Simulation summary

According to r²SCAN+rVV10, the reaction O-H* + O-SiMe2(NMe2)* → (O)2SiMe2* + HNMe2 (later ligand exchange; following O-H* + SiMe2(NMe2)2 → O-SiMe2(NMe2)* + HNMe2; the grafted Si is bonded to one O of the surface) on amorphous SiO2 with 4.1 OH/nm² (1.45 nm² surface cell) (remark: one patch of a glass that a learned potential made) has a Bader partial charge of the reacting oxygen atom at the transition state of -1.58 e, a Bader partial charge of the reacting hydrogen atom at the transition state of 0.47 e, a Bader partial charge of the reacting silicon atom at the transition state of 3.08 e and a Bader partial charge of the reacting nitrogen atom at the transition state of -1.31 e.

According to r²SCAN+rVV10, the reaction O-H* + HfCl4 → O-HfCl3* + HCl at a full inhibitor layer of (dimethylamino)trimethylsilane (bound by SiMe3(NMe2) + H* → SiC3H9* + C2H7N; 2.7 per nm²) on amorphous Al2O3 with 7.2 OH per nm² (1.11 nm² cell) (remark: one patch of a glass that a learned potential made; the slab has a lower form) has an atoms-in-molecules (AIM) charge of the reacting O atom at the transition state of -1.55 e, an atoms-in-molecules (AIM) charge of the reacting H atom at the transition state of 0.42 e, an atoms-in-molecules (AIM) charge of the reacting Hf atom at the transition state of 2.55 e and an atoms-in-molecules (AIM) charge of the reacting Cl atom at the transition state of -0.46 e.